Computed values

With r²SCAN+rVV10, we obtain for BaCuP [#194] a bulk modulus of 66 GPa.

With DFT-r2SCAN, we obtain for WReB$_2$ [#109] a bulk modulus of 368 GPa.

With r²SCAN+rVV10, we obtain for Ag$_2$HgO$_2$ [#92] a bulk modulus of 65 GPa.

Calculations on CaMo2O7 [P-1] with DFT-r2SCAN yield a bulk modulus of 19 GPa.

With DFT-r2SCAN, we obtain for GdTiGe [#139] a bulk modulus of 88 GPa.

Calculations on CrIrO$_4$ [#65] with r²SCAN+U yield a bulk modulus of 246 GPa.

With DFT-PBE, we obtain for TmPt$_2$Sn [#225] a bulk modulus of 126 GPa.

With r²SCAN+rVV10, we obtain for CdB$_2$O$_4$ [#15] a bulk modulus of 94 GPa.

Calculations on Hf$_3$Sn [#221] with DFT-r2SCAN yield a bulk modulus of 118 GPa.

With DFT-r2SCAN, we obtain for K$_3$NaPt$_2$C$_4$ [#186] a bulk modulus of 46 GPa.

With r²SCAN+rVV10, we obtain for Cs$_2$NaUCl$_6$ [#225] a bulk modulus of 23 GPa.

Calculations on M'-type europium orthotantalate with DFT-r2SCAN yield a bulk modulus of 152 GPa.

Calculations on AlMnBeO₄ [P2₁2₁2₁, #19] with r²SCAN+U yield a bulk modulus of 203 GPa.

With DFT-r2SCAN, we obtain for GdZrTaB$_6$ [#194] a bulk modulus of 232 GPa.

Calculations on Be5P4N10 [P-4] with DFT-PBE yield a bulk modulus of 208 GPa.

With r²SCAN+rVV10, we obtain for MgThF6 [R-3] (no spin) a bulk modulus of 24 GPa.

With r²SCAN+rVV10, we obtain for AcF$_3$ [#176] a bulk modulus of 46 GPa.

With r²SCAN+rVV10, we obtain for YAcF$_6$ [#11] a bulk modulus of 105 GPa.

Calculations on Co$_3$TeO$_6$ [#146] with r²SCAN+U yield a bulk modulus of 170 GPa.

With DFT-PBE, we obtain for Nd$_2$MgSiO$_6$ [#14] a bulk modulus of 150 GPa.

With r²SCAN+rVV10, we obtain for Rb$_3$VSe$_4$ [#62] a bulk modulus of 19 GPa.

Calculations on Sr(ClO$_2$)$_2$ [#68] with r²SCAN+rVV10 yield a bulk modulus of 33 GPa.

With r²SCAN+rVV10, we obtain for TlLuMg3S5 [P2/m] a bulk modulus of 67 GPa.

With DFT-r2SCAN, we obtain for ThSiTe [#139] a bulk modulus of 76 GPa.